{"formula": "ordered LaGa0.8Al0.2(101) surface", "sg": "P4/mmm", "case": "film thickness 10.9 Å", "xc": "r2SCAN meta-GGA", "nearest-neighbor distance averaged over all atoms [Å]": 2.963, "slab thickness d between the centres of the outermost atoms [Å]": 10.89, "minimum nearest-neighbour distance [Å]": 2.608}